formula & case & theory & remark & log₁₀ of the Arrhenius prefactor for the surface reaction starting from the adsorbed state, in s⁻¹, at 250 °C & log10 of the forward rate constant from the adsorbed state (s⁻¹) at 250 °C \\
\hline
bare TiN(100) surface & reaction ZrCp(NMe2)3 → C11H22N3Zr* + H* (by C-H scission, with the H going to the surface's N; ZrCp(NMe2)3 = (cyclopentadienyl)tris(dimethylamido)zirconium), 1.16 nm² cell, gas at 10 Pa & transition-state theory on r2SCAN+rVV10 & this method missed its lab check on sticking probabilities; crowded by its periodic images; with estimated vibrations & 12.4 & 1.0 \\
amorphous HfO2 with 6.7 OH/nm² & reaction [C3H7O]* + Hf(NMe2)4 → NMe2* + [C3H7O]Hf(NMe2)3 (Hf(NMe2)4 = tetrakis(dimethylamido)hafnium) at a full inhibitor layer of isopropanol (bound by iPrOH + OH* → C3H7O* + H2O; 5.0 per nm²), less one molecule per cell,, 1.19 nm² cell, gas at 10 Pa & transition-state theory on r2SCAN+rVV10 & not checked against measurements; an unconfirmed saddle; one patch of a glass that a learned potential made; with estimated vibrations & 7.5 & -20.6 \\
OH-terminated disordered RuO2 layer on Ru(0001) at 3.8 OH/nm², modelling native ruthenium oxide & reaction RuCpEt(CO)2 → Ru(C5H5)Et(CO)* + CO* (RuCpEt(CO)2 = dicarbonyl(cyclopentadienyl)(ethyl)ruthenium), 1.57 nm² cell, gas at 10 Pa & transition-state theory on r2SCAN+rVV10 & this method missed its lab check on sticking probabilities; one patch of a glass that a learned potential made; with estimated vibrations & 13.1 & 1.8 \\
clean W(110) surface & reaction Hf(NMe2)4 → Hf(NMe2)3* + NMe2* (Hf(NMe2)4 = tetrakis(dimethylamido)hafnium) at a full inhibitor layer of phenylphosphonic acid (bound by PhPO3H2 → PC6H6O3* + ½ H2; 2.0 per nm²), 1.48 nm² cell, gas at 10 Pa & transition-state theory on r2SCAN+rVV10 & not checked against measurements; from a constrained structure, not a true saddle; with estimated vibrations & 8.2 & -12.0 \\
a-Si3N4 with 4.3 NH2/nm² and 4.3 NH/nm² & reaction Ru(tmm)(CO)3 → Ru(tmm)(CO)2* + CO (Ru(tmm)(CO)3 = tricarbonyl(trimethylenemethane)ruthenium) at a full inhibitor layer of octylphosphonic acid (bound by OctPO3H2 + NH2* → PC8H18O3* + NH3; 4.3 per nm²), less one molecule per cell,, 1.16 nm² cell, gas at 10 Pa & transition-state theory on r2SCAN+rVV10 & not checked against measurements; a lower path may exist; a structure isn't fully relaxed; energies may be too low, as the slab itself rearranged; from a constrained structure, not a true saddle; its edge-sharing tetrahedra may be unusually reactive; one patch of a glass that a learned potential made; the reference layer relaxed to a lower form; the slab has a lower form; with estimated vibrations & 13.5 & -52.2 \\
hydroxylated m-ZrO2(-111) with 4.5 bridging OH/nm² & reaction Ru(acac)2(CO)2 → Ru(acac)2(CO)* + CO (Ru(acac)2(CO)2 = bis(acetylacetonato)dicarbonylruthenium), 1.33 nm² cell, gas at 10 Pa & transition-state theory on r2SCAN+rVV10 & this method missed its lab check on sticking probabilities; crowded by its periodic images; includes a rearrangement of the surface; the adsorbed molecule has a nearly broken bond; with estimated vibrations & 14.0 & -13.0 \\
clean Ta(110) surface & reaction SiMe3(NMe2) → SiMe3* + NMe2* (SiMe3(NMe2) = (dimethylamino)trimethylsilane), 1.23 nm² cell, gas at 10 Pa & transition-state theory on r2SCAN+rVV10 & this method missed its lab check on sticking probabilities; a higher saddle may lie on the way; an unconfirmed saddle; with estimated vibrations & 10.9 & 6.5 \\
0.25 ML O(hcp)/Ru(0001) in the (2×2) phase & reaction Hf(MeCp)2Me(OMe) → Hf(MeCp)2Me* + OMe* (Hf(MeCp)2Me(OMe) = methoxo(methyl)bis(methylcyclopentadienyl)hafnium), 1.01 nm² cell, gas at 10 Pa & transition-state theory on r2SCAN+rVV10 & this method missed its lab check on sticking probabilities; a lower path may exist; crowded by its periodic images; with estimated vibrations & 13.4 & 7.3 \\
amorphous MoO3 slab with a surface OH density of 4.1 per nm², modeling the native oxide on molybdenum & reaction Ru(tmm)(CO)3 → Ru(tmm)(CO)2* + CO (Ru(tmm)(CO)3 = tricarbonyl(trimethylenemethane)ruthenium) at a full inhibitor layer of acetic acid (bound by AcOH + OH* → C2H3O2* + H2O; 4.1 per nm²), less one molecule per cell,, 1.46 nm² cell, gas at 10 Pa & transition-state theory on r2SCAN+rVV10 & not checked against measurements; a structure isn't fully relaxed; from a constrained structure, not a true saddle; one patch of a glass that a learned potential made; the reference layer relaxed to a lower form; with estimated vibrations & 14.0 & -2.9 \\
clean Cu(111) surface & reaction [C3H7O]* + Ru(EtCp)2 → EtCp* + [C3H7O]Ru(EtCp) (Ru(EtCp)2 = bis(ethylcyclopentadienyl)ruthenium) at a full inhibitor layer of isopropanol (bound by iPrOH → C3H7O* + ½ H2; 3.4 per nm²), 1.48 nm² cell, gas at 10 Pa & transition-state theory on r2SCAN+rVV10 & not checked against measurements; a lower path may exist; an inhibitor lifts off the surface, over an unknown barrier; from a constrained structure, not a true saddle; includes a rearrangement of the surface; the products lie above the transition state; the top may be a constrained point on the way into the layer; with estimated vibrations & 13.9 & -8.7 \\
bare cubic TaN(100), distorted & reaction Ru(EtCp)(NC4H4) → Ru(NC4H4)* + EtCp* (Ru(EtCp)(NC4H4) = (ethylcyclopentadienyl)(pyrrolyl)ruthenium), 1.54 nm² cell, gas at 10 Pa & transition-state theory on r2SCAN+rVV10 & this method missed its lab check on sticking probabilities; a higher saddle may lie on the way; a structure isn't fully relaxed; crowded by its periodic images; its electronic state is in doubt; the adsorbed molecule has a nearly broken bond; the ideal slab's distortion is peculiar to this cell; with estimated vibrations & 12.9 & -0.5 \\
Mo(110)-(2×1)-O (0.5 ML, threefold hollow sites) & reaction Hf(NMe2)4 → HfC6H18N3* + C2H6N* (Hf(NMe2)4 = tetrakis(dimethylamido)hafnium) at a full inhibitor layer of aniline (bound by aniline → C6H6N* + ½ H2; 3.9 per nm²), less one molecule per cell,, 1.82 nm² cell, gas at 10 Pa & transition-state theory on r2SCAN+rVV10 & not checked against measurements; from a constrained structure, not a true saddle; the inhibitors move aside, over an unknown barrier; the top may be a constrained point on the way into the layer; with estimated vibrations & 7.8 & -9.1 \\
amorphous SiO2 with 4.1 OH/nm² & reaction O-[C3H9Si]* + LaCp3 → O-La(C5H5)2* + [C3H9Si]C5H5 (LaCp3 = tris(cyclopentadienyl)lanthanum) at a full inhibitor layer of (dimethylamino)trimethylsilane (bound by SiMe3(NMe2) + H* → SiC3H9* + C2H7N; 2.8 per nm²), less one molecule per cell,, 1.45 nm² cell, gas at 10 Pa & transition-state theory on r2SCAN+rVV10 & not checked against measurements; one patch of a glass that a learned potential made; the slab has a lower form; with estimated vibrations & 11.5 & -18.3 \\
amorphous Al2O3 with 7.2 × 10¹⁴ F atoms/cm² & reaction HfCl4 → HfCl3* + Cl* at a full inhibitor layer of aniline (bound by aniline → aniline*; 0.9 per nm²), 1.11 nm² cell, gas at 10 Pa & transition-state theory on r2SCAN+rVV10 & not checked against measurements; one patch of a glass that a learned potential made; the slab has a lower form; with estimated vibrations & 13.6 & 11.0 \\
dimerized (100) face of Si0.5Ge0.5 (2×1 reconstruction, every dimer atom singly Cl-terminated) & reaction Cl* + Si3H8 → SiH3* + SiH2(SiH3)Cl, 1.22 nm² cell, gas at 10 Pa & transition-state theory on r2SCAN+rVV10 & this method missed its lab check on sticking probabilities; a lower path may exist; one random arrangement of the alloy; with estimated vibrations & 10.8 & -6.5 \\
amorphous InGaZnO4 with 6.9 OH/nm² & reaction Hf(MeCp)2Me(OMe) → Hf(MeCp)2(OMe)* + Me* (with one of the surface's OH pulled off it and onto the Hf in the product's settled form, so that the unit has no bond to the surface; Hf(MeCp)2Me(OMe) = methoxo(methyl)bis(methylcyclopentadienyl)hafnium), 1.16 nm² cell, gas at 10 Pa & transition-state theory on r2SCAN+rVV10 & this method missed its lab check on sticking probabilities; one patch of a glass that a learned potential made; the slab has a lower form; with estimated vibrations & 12.5 & 7.0 \\
germanium (100) surface, 2×1 dimer reconstruction, with one hydrogen atom on each dimer atom & reaction Ge-H* + Si2H6 → Ge-SiH3* + SiH4, 1.28 nm² cell, gas at 10 Pa & transition-state theory on r2SCAN+rVV10 & this method missed its lab check on sticking probabilities; other bonds change too; with estimated vibrations & 13.3 & -6.2 \\